First-principles data

Compound & Symmetry & Method & Electronic density of states at the Fermi level N(E$_{F}$) [per eV per atom] \\
\hline
TaCoNi14 & Amm2 & r2SCAN & 1.16 \\
MnPdRhSn & I$\bar{4}$m2 & r2SCAN & 0.36 \\
As$_{4}$Mg$_{3}$Rb$_{2}$Sn & Cm & r2SCAN+rVV10 & 0.012 \\
Ti$_{2}$ZnZr & P4/mmm & r2SCAN & 0.73 \\
AgBa$_{2}$O$_{6}$Pt & I4/m & r2SCAN & 0.47 \\
BaNiPuS$_{3}$ & Cmcm & r2SCAN & 0.45 \\
CuInTiZr & P4mm & r2SCAN & 0.47 \\
Fe$_{4}$MgTa & F$\bar{4}$3m & r2SCAN & 0.39 \\
Ho$_{2}$Si$_{4}$Ti$_{3}$ & P4$_{1}$2$_{1}$2 & r2SCAN & 0.61 \\
Dy$_{4}$Ge$_{6}$Zn$_{5}$ & Cmc2$_{1}$ & r2SCAN & 0.076 \\
Al$_{4}$Ir$_{5}$V & P4/mmm & r2SCAN & 0.21 \\
In2Nb3Se4S2 & P-6m2 & r2SCAN+rVV10 & 0.31 \\
CuSi$_{2}$Ti$_{2}$ & C2/m & r2SCAN & 0.51 \\
Au$_{5}$Mg$_{4}$Y & P4/mmm & r2SCAN & 0.36 \\
LaSr$_{2}$Y & P4mm & r2SCAN & 0.74 \\
AlAuSr & P4/nmm & r2SCAN & 0.52 \\
Al$_{7}$Cu$_{16}$Sc$_{6}$ & Fm$\bar{3}$m & r2SCAN & 0.39 \\
Bi$_{2}$Mn$_{3}$O$_{2}$Sr$_{2}$ & I4/mmm & r2SCAN & 0.18 \\
Cu$_{3}$Si & Imm2 & r2SCAN & 0.24 \\
La6MgFe2 & Immm & r2SCAN & 0.86 \\
IrRh$_{2}$Zn & Cm & r2SCAN & 0.97 \\
BCa$_{2}$Ge$_{2}$Ir$_{2}$ & C2/m & r2SCAN & 0.25 \\
As$_{2}$LaRh & R$\bar{3}$m & r2SCAN & 0.046 \\
Au$_{9}$Bi$_{2}$Ca & R$\bar{3}$m & r2SCAN & 0.37 \\
Sc5Ru4Cd & P4/mmm & r2SCAN & 0.57 \\
Hf$_{10}$RuSb$_{5}$ & I422 & r2SCAN & 0.49 \\
InNi$_{2}$Sr$_{2}$ & Cmmm & r2SCAN & 0.59 \\
BaGa$_{6}$La$_{2}$ & P6/mmm & r2SCAN & 0.58 \\
Mg3Rh4Sn & R-3m & r2SCAN & 0.32 \\
Ni$_{9}$O$_{13}$Zn$_{2}$ & C2/m & r2SCAN+U & 0.18 \\
AgOsOCl4 & P-1 & r2SCAN+rVV10 & 0.50 \\
CrPd$_{4}$Pt & Pmmm & r2SCAN & 1.45 \\